Calculated properties

Crystal  Space group  System  Functional  Remark  Result
Gd2Ni12As4P3  P-6, no. 174  -  PBE+U  -  magnetization M 0.00 μB/atom
Hf2ZrS2Se4  -  two-dimensional (2D) nanosheet, εyy = +2.25%, other strain components zero, y in-plane and ⊥ shortest lattice vector  r2SCAN meta-GGA  without LO-TO splitting  highest-frequency Γ mode without LO–TO splitting 297 1/cm
ordered W0.5Mo0.5  Cmmm, no. 65  +2% (100) biaxial strain  DFT (PBE)  -  Fermi-level density of states 0.526 states/eV per atom; mean Fermi speed 7.509 10⁵ m/s; energy relative to the unstrained structure 21.68 meV per atom; average of the two in-plane principal stresses (tension taken as positive) 10.51 GPa
Cd2ZnS2Se  P3m1, no. 156  +1.5% (0001) biaxial strain  DFT-LDA  -  direction-averaged hole mass mh (harmonic mean) 0.244 mₑ
YNi4Zn4Al4  I4/mmm, no. 139  -  DFT (PBE)  -  magnetization M 0.00 μB/atom
Mn2NiAuSb2  R3m  at 8 GPa  DFT (PBEsol)  -  unit cell dimension a 4.183 Å; lattice parameter c 20.94 Å; theoretical density 9.563 g/cm3; mean distance to the closest neighbouring atom 2.494 Å; minimum distance from Mn to its nearest neighbors 2.419 Å; largest Mn–ligand distance in the first coordination shell 2.915 Å
FeAl2F9  P-3m1  -2% biaxial strain in the (0001) plane  PET-OMat-S (machine-learned potential)  -  energy relative to the unstrained structure 5.465 meV per atom; average of the two in-plane principal stresses (tension taken as positive) -3.412 GPa
CaHgIn10  P6/mmm, no. 191  -  PET-OMAD-S (machine-learned potential)  -  lowest zone-centre optic mode frequency (negative when imaginary) -43.93 1/cm
ordered Sc0.25In0.75N  Pm, no. 6  -  r2SCAN meta-GGA  -  unit cell dimension a 5.647 Å; b lattice parameter 3.548 Å; lattice parameter c 6.128 Å; theoretical density 6.025 g/cm3; mean distance to the closest neighbouring atom 2.134 Å; angle between the a and c axes of the conventional cell 90.03 deg
rock-salt YSe  Fm-3m  -1.2% biaxial strain in the (001) plane  DFT-LDA  -  lowest zone-centre optic mode frequency (negative when imaginary) 217.0 1/cm
YLuTa2O8  C2, no. 5  -2.4% (001) biaxial strain  MACE-MPA-0 (machine-learned potential)  -  energy relative to the unstrained structure 11.11 meV per atom; average of the two in-plane principal stresses (tension taken as positive) -6.216 GPa
KLiSnN2  P-4m2, no. 115  -  PBEsol+D3(BJ)  without LO-TO splitting  highest-frequency Γ mode without LO–TO splitting 578 1/cm